## MoMnIrSi [#216], (110) slab, 8.4 Å film
PBEsol+DMFT results
maximum dynamically screened moment of a d shell in the paramagnetic state: 3.420 μ_B
largest instantaneous d-shell magnetic moment: 3.615 μ_B

## FeCo3Sn4 [#229]
PBEsol+DMFT results
maximum dynamically screened moment of a d shell in the paramagnetic state: 1.200 μ_B
largest instantaneous d-shell magnetic moment: 1.931 μ_B

## ScNi2Sb [#194], (11-20) slab, 10.5 Å film
PBEsol+DMFT results
maximum dynamically screened moment of a d shell in the paramagnetic state: 0.071 μ_B
largest instantaneous d-shell magnetic moment: 0.978 μ_B
quasiparticle mass enhancement: 1.248

## FeSi-type cobalt monosilicide, Be replacing Si (Be(Si)), 25% Be
PBEsol+DMFT results
maximum dynamically screened moment of a d shell in the paramagnetic state: 0.195 μ_B
largest instantaneous d-shell magnetic moment: 1.292 μ_B

## Nb4CrN5 [#87], (100) slab, 10.3 Å film
PBEsol+DMFT results
maximum dynamically screened moment of a d shell in the paramagnetic state: 2.739 μ_B
largest instantaneous d-shell magnetic moment: 2.980 μ_B

## La2VRh3As4 [#115]
PBEsol+DMFT results
maximum dynamically screened moment of a d shell in the paramagnetic state: 1.774 μ_B
largest instantaneous d-shell magnetic moment: 2.526 μ_B

## Sc3Hf3MnTe2 [P-62m]
PBEsol+DMFT results
maximum dynamically screened moment of a d shell in the paramagnetic state: 0.619 μ_B
largest instantaneous d-shell magnetic moment: 2.014 μ_B
quasiparticle mass enhancement: 1.172

## K2SrNiN6O12 [#202], neutral antisite Sr on the K sublattice (Sr(K)), 44-atom cell
PBEsol+DMFT results
maximum dynamically screened moment of a d shell in the paramagnetic state: 1.690 μ_B
largest instantaneous d-shell magnetic moment: 1.814 μ_B

## Sc4TiAl3 [#123]
PBEsol+DMFT results
maximum dynamically screened moment of a d shell in the paramagnetic state: 1.978 μ_B
largest instantaneous d-shell magnetic moment: 2.351 μ_B

## MgCo6Zn6 [#71], neutral missing Co atom (v(Co)) (site 1 of 2), 26-atom cell
PBEsol+DMFT results
maximum dynamically screened moment of a d shell in the paramagnetic state: 0.911 μ_B
largest instantaneous d-shell magnetic moment: 1.559 μ_B

## In2MnHfTiS6 [C2]
PBEsol+DMFT results
maximum dynamically screened moment of a d shell in the paramagnetic state: 4.682 μ_B
largest instantaneous d-shell magnetic moment: 4.716 μ_B

## ZrV2WN2 [#51]
PBEsol+DMFT results
maximum dynamically screened moment of a d shell in the paramagnetic state: 0.242 μ_B
largest instantaneous d-shell magnetic moment: 1.841 μ_B
quasiparticle mass enhancement: 1.227

## Co3Ag2PdSb6 [#148]
PBEsol+DMFT results
maximum dynamically screened moment of a d shell in the paramagnetic state: 0.222 μ_B
largest instantaneous d-shell magnetic moment: 1.356 μ_B
quasiparticle mass enhancement: 1.297

## stannite Cu2ZnSiTe4 [#121], Mo replacing Zn (Mo(Zn)), 1 in 4
PBEsol+DMFT results
maximum dynamically screened moment of a d shell in the paramagnetic state: 1.777 μ_B
largest instantaneous d-shell magnetic moment: 2.378 μ_B

## NbNi2 [#139], (001) slab, 3.9 Å film
PBEsol+DMFT results
maximum dynamically screened moment of a d shell in the paramagnetic state: 0.235 μ_B
largest instantaneous d-shell magnetic moment: 1.794 μ_B
quasiparticle mass enhancement: 1.518

## NbNi2Al [#123], (110) slab, 5.9 Å film
PBEsol+DMFT results
maximum dynamically screened moment of a d shell in the paramagnetic state: 0.170 μ_B
largest instantaneous d-shell magnetic moment: 1.795 μ_B
quasiparticle mass enhancement: 1.249

## Ta2MoWN2 [P4mm]
PBEsol+DMFT results
maximum dynamically screened moment of a d shell in the paramagnetic state: 0.060 μ_B
largest instantaneous d-shell magnetic moment: 1.687 μ_B
quasiparticle mass enhancement: 1.022

## Na2Mn3Cl8 [R-3m]
PBEsol+DMFT results
maximum dynamically screened moment of a d shell in the paramagnetic state: 4.863 μ_B
largest instantaneous d-shell magnetic moment: 4.877 μ_B

## NdRhSi3 [#107], (100) slab, 4.2 Å film
PBEsol+DMFT results
maximum dynamically screened moment of a d shell in the paramagnetic state: 0.062 μ_B
largest instantaneous d-shell magnetic moment: 1.154 μ_B
quasiparticle mass enhancement: 1.035

## ferrous sulphate [#31], (100) slab, 5.9 Å film
PBEsol+DMFT results
remark: not the ground state
maximum dynamically screened moment of a d shell in the paramagnetic state: 3.886 μ_B
largest instantaneous d-shell magnetic moment: 3.901 μ_B

## L12 CrPt3 [Pm-3m], Hf substituting for Pt, 1 in 24
PBEsol+DMFT results
maximum dynamically screened moment of a d shell in the paramagnetic state: 3.686 μ_B
largest instantaneous d-shell magnetic moment: 3.893 μ_B

## vanadium monoboride [#62]
PBEsol+DMFT results
maximum dynamically screened moment of a d shell in the paramagnetic state: 0.060 μ_B
largest instantaneous d-shell magnetic moment: 1.763 μ_B
quasiparticle mass enhancement: 1.179

## diiron silicide [#189]
PBEsol+DMFT results
maximum dynamically screened moment of a d shell in the paramagnetic state: 1.695 μ_B
largest instantaneous d-shell magnetic moment: 2.228 μ_B

## ScInCrF6 [#5], (100) slab, 11.6 Å film
PBEsol+DMFT results
maximum dynamically screened moment of a d shell in the paramagnetic state: 3.920 μ_B
largest instantaneous d-shell magnetic moment: 3.951 μ_B

## Fe11Co [#187], Al replacing Fe (Al(Fe)) (site 6 of 6), 9.09% Al
PBEsol+DMFT results
maximum dynamically screened moment of a d shell in the paramagnetic state: 1.731 μ_B
largest instantaneous d-shell magnetic moment: 2.403 μ_B

## Pd2In [Pnma]
PBEsol+DMFT results
maximum dynamically screened moment of a d shell in the paramagnetic state: 0.016 μ_B
largest instantaneous d-shell magnetic moment: 0.669 μ_B
quasiparticle mass enhancement: 1.024

## Fe2B [I4/mcm]
PBEsol+DMFT results
maximum dynamically screened moment of a d shell in the paramagnetic state: 0.864 μ_B
largest instantaneous d-shell magnetic moment: 1.933 μ_B

## CoNi2Al2 [#166], (10-11) slab, 9.1 Å film
PBEsol+DMFT results
maximum dynamically screened moment of a d shell in the paramagnetic state: 0.393 μ_B
largest instantaneous d-shell magnetic moment: 1.418 μ_B
quasiparticle mass enhancement: 1.739

## Sr2CuP2O8 [#12], (001) slab, 12.6 Å film
PBEsol+DMFT results
remark: not the ground state
maximum dynamically screened moment of a d shell in the paramagnetic state: 0.856 μ_B
largest instantaneous d-shell magnetic moment: 0.937 μ_B

## BaMnS2O8 [#148], neutral missing O atom (v(O)) (3-fold site), 36-atom cell
PBEsol+DMFT results
maximum dynamically screened moment of a d shell in the paramagnetic state: 4.869 μ_B
largest instantaneous d-shell magnetic moment: 4.883 μ_B

## AgCrTiS4 [I212121], As substituting for S (next to 1 Ag, 2 Cr and 1 Ti), 1 in 16
PBEsol+DMFT results
maximum dynamically screened moment of a d shell in the paramagnetic state: 3.054 μ_B
largest instantaneous d-shell magnetic moment: 3.283 μ_B

## Cu2CoBr4 [#121]
PBEsol+DMFT results
maximum dynamically screened moment of a d shell in the paramagnetic state: 2.903 μ_B
largest instantaneous d-shell magnetic moment: 2.923 μ_B